Simulation summary

Formula, Symmetry, System, Method, Remark, Result
CuScTe2 (copper scandium telluride), R3m, -, r²SCAN with spin–orbit coupling, "The undoped crystal's own electrons and holes change the coefficient by 10 μV/K or more up to 10¹⁹ per cm³ at 300 K, up to 10²⁰ at 600 K and up to 10²⁰ at 900 K, and the second set's often at heavier doping and lower temperature too. Those values, of which some even have their sign reversed, hang on the overlap, and on giving electrons and holes the same relaxation time. r2SCAN can close a real gap. HSE06 gives these bands a gap of 0.40 eV", undoped Seebeck coefficient (300 K) -18 μV/K; undoped Seebeck coefficient (600 K) -9 μV/K; undoped Seebeck coefficient (900 K) -7 μV/K
KYS2 (potassium yttrium sulfide), R-3m, at 300 K, r²SCAN+rVV10, -, cubic forces at classical thermal displacements percent of harmonic 19; four phonon percent of heat carrying phonons scattering 8; tunnelling percent of conductivity 1
V2O3(SeO4)2, C2/c, -, r²SCAN, -, highest phonon frequency 1100 cm-1; highest longitudinal phonon frequency at gamma 1100 cm-1; mean phonon frequency 426 cm-1; Debye temperature of the mean phonon frequency 818 K; widest phonon gap 136 cm-1; zero point energy 79.3 meV/atom
CaY2F8 (calcium yttrium fluoride), Fmm2, -, r²SCAN, without LO-TO splitting, top optical phonon 496 cm⁻¹
Y2Cu2Te, P-6m2, -, PBEsol with spin–orbit coupling, -, plasma energy 3.3 eV; root mean square Fermi speed 0.37 ×10⁶ m/s; states of both spins at Fermi level 0.69 per eV per atom; electron phonon coupling lambda 0.39; transport electron phonon coupling 0.42; phonon energy below which half of the transport coupling lies 12 meV
C9H7NO4Zn, C2/c, -, r²SCAN+rVV10, -, mean phonon frequency (N) 766 cm-1; mean phonon frequency (H) 1644 cm-1; mean phonon frequency (Zn) 172 cm-1; mean phonon frequency (C) 890 cm-1; mean phonon frequency (O) 510 cm-1
RbVO2(SO4), P212121, -, r²SCAN, -, static permittivity 9.2
YCuS2 (yttrium copper sulfide), P2/m, at 300 K, r²SCAN, -, lattice thermal conductivity 2.4 W/(m K); isotopically pure lattice thermal conductivity 2.5 W/(m K); lattice thermal conductivity in 100 nm grains 1.6 W/(m K); lattice thermal diffusivity 1.3 mm²/s; isochoric heat capacity 1.87 MJ/(m³ K); heat capacity weighted anharmonic linewidth percent of frequency 3.9
ordered AgGaTe1.5Se0.5, C2, at 300 K, r²SCAN+rVV10, -, lattice thermal conductivity (a) 1.0 W/(m K); lattice thermal conductivity (b) 1.1 W/(m K); lattice thermal conductivity (c) 1.1 W/(m K)
CuP3O9, Cc, -, r²SCAN and HSE06, signs depend on the cell's orientation, piezoelectric strain coefficient (d31) -0.2 pC/N; piezoelectric strain coefficient (d32) -0.7 pC/N; piezoelectric strain coefficient (d33) 0.6 pC/N; piezoelectric strain coefficient (d35) 1.7 pC/N
La-Al compound LaAl, Cmcm, -, r²SCAN, -, plasma energy 2.5 eV; root mean square Fermi speed 0.45 ×10⁶ m/s; coupling weighted logarithmic mean phonon energy 12 meV; coupling weighted root mean square phonon energy 16 meV; lambda times mean square phonon energy 61 meV²; phonon energy below which half of lambda lies 11 meV
PbSnTe2 (lead tin telluride), R-3m, -, r²SCAN+rVV10 and r²SCAN, -, mean longitudinal polar phonon 15 meV
CaSiTeO6, P312, at 600 K, r²SCAN, -, median speed (heat carriers along the best direction) 3.1 km/s; median lifetime (heat carriers along the best direction) 4.5 ps
Ge2TeS2, Cc, -, r²SCAN and r²SCAN+rVV10, -, electronic permittivity 6.39; ionic permittivity 2.99; refractive index 2.53; birefringence 0.569; reflectance below the gap 0.188; electronic polarisability 25.0 Å³ per formula unit
ZrAl8C7 (zirconium aluminum carbide), R-3m, mobile electrons, r²SCAN with spin–orbit coupling, "The undoped crystal's own electrons and holes change the coefficient by 10 μV/K or more up to 10²⁰ per cm³ at 300 K, up to 10²⁰ at 600 K and up to 10²⁰ at 900 K, and the second set's often at heavier doping and lower temperature too. Those values hang on the overlap, and on giving electrons and holes the same relaxation time. r2SCAN can close a real gap. HSE06 gives these bands a gap of 0.30 eV", Seebeck coefficient at 600 K (doping 1e+18 per cm³) -67 μV/K; Seebeck coefficient at 600 K (doping 1e+19 per cm³) -69 μV/K; Seebeck coefficient at 600 K (doping 1e+20 per cm³) -79 μV/K; Seebeck coefficient at 600 K (doping 1e+21 per cm³) -41 μV/K
RbSr(CO3)F, P-6m2, -, r²SCAN, -, isochoric specific heat at 298 K 0.513 J/(g K)
211 MAX phase vanadium aluminum carbide, -, -, r²SCAN, -, mean linear thermal expansion (1000 K) 9.1 ppm/K; mean linear thermal expansion (1300 K) 9.3 ppm/K
body-centered tetragonal niobium dioxide, I4_1/a, -, r²SCAN, -, thermal expansion at 300 K (a) 1.4 ppm/K; thermal expansion at 300 K (b) 1.4 ppm/K; thermal expansion at 300 K (c) 3.5 ppm/K
arsenopyrite-type RuAsS, -, at 300 K, r²SCAN, -, median free path (heat carriers) 110 nm; median speed (heat carriers) 3.6 km/s; median lifetime (heat carriers) 27 ps
AlSiP3, Pnma, -, HSE, -, electronic permittivity 11.4; refractive index 3.38; birefringence 0.125; reflectance below the gap 0.295; electronic polarisability 16.5 Å³ per formula unit
Sc-Ni-Sn compound ScNiSn, Pnma, -, r²SCAN, -, "rms displacement at 298 K (Sn, a) 0.097 Å; rms displacement at 298 K (Sn, b) 0.077 Å; rms displacement at 298 K (Sn, c) 0.081 Å"
La5V2O12 (lanthanum vanadium oxide), C2, -, r²SCAN+U, -, highest mode slope -0.8 cm-1/GPa; highest mode Gruneisen parameter -0.14; least Gruneisen parameter of modes from 50 cm-1 -0.19; bulk modulus 127 GPa
CoBr2, P-3m1, at 300 K, r²SCAN+U+rVV10, -, median speed (heat carriers along the worst direction) 1.3 km/s; median lifetime (heat carriers along the worst direction) 26 ps
BaSrAuP (barium strontium gold phosphide), F-43m, at 300 K, r²SCAN+rVV10, -, frequency below which heat is carried in 100 nm grains (50%) 73 cm-1; frequency below which heat is carried in 100 nm grains (90%) 168 cm-1
β-ZnP2, P21/c, -, HSE06 with spin–orbit coupling, -, undoped carriers of each sign (900 K) 1.3e+16 per cm³
Y2CBr2, R-3m, -, r²SCAN+rVV10, -, vibrational free energy (50 K) 36 meV/atom; vibrational free energy (100 K) 32 meV/atom; vibrational free energy (200 K) 15 meV/atom; vibrational free energy (298 K) -14 meV/atom; vibrational free energy (600 K) -142 meV/atom; vibrational free energy (1000 K) -370 meV/atom
BaSrCuGeSi2, Fmmm, -, r²SCAN, -, superconducting temperature at other mu star (0.10) 0.00 K; superconducting temperature at other mu star (0.16) 0.00 K
LaSiP3, P21/c, electrons, r²SCAN with spin–orbit coupling, "The undoped crystal's own electrons and holes change the coefficient by 10 μV/K or more up to 10¹⁸ per cm³ at 900 K, and the second set's often at heavier doping and lower temperature too. Those values hang on the gap, and on giving electrons and holes the same relaxation time. r2SCAN usually makes a gap too narrow. HSE06 gives these bands a gap of 1.27 eV", Seebeck coefficient at 900 K (doping 1e+18 per cm³) -488 μV/K; Seebeck coefficient at 900 K (doping 1e+19 per cm³) -488 μV/K; Seebeck coefficient at 900 K (doping 1e+20 per cm³) -303 μV/K; Seebeck coefficient at 900 K (doping 1e+21 per cm³) -139 μV/K
Pb2TiO4, Pnma, electrons, HSE06 with spin–orbit coupling, -, highest power factor over relaxation time (300 K) 8.2 ×10¹⁰ W/(m K² s); highest power factor over relaxation time (600 K) 17 ×10¹⁰ W/(m K² s); highest power factor over relaxation time (900 K) 22 ×10¹⁰ W/(m K² s)
KYO2 (potassium yttrium oxide), R-3m, at 600 K, r²SCAN, -, frequency below which heat is carried (50%) 97 cm-1; frequency below which heat is carried (90%) 230 cm-1
Fe(CO3)(O2), P1, -, r²SCAN+U+rVV10 and HSE06, -, largest longitudinal e 0.92 C/m²; largest longitudinal d 15.6 pC/N; largest shear d 41.2 pC/N; size of hydrostatic d 4.5 pC/N; largest longitudinal g 172 mV m/N; largest thickness coupling k2 6.5 %
BaP3 (barium phosphide), P2_1/c, at 600 K, r²SCAN+rVV10, -, frequency below which heat is carried in 100 nm grains (50%) 44 cm-1; frequency below which heat is carried in 100 nm grains (90%) 104 cm-1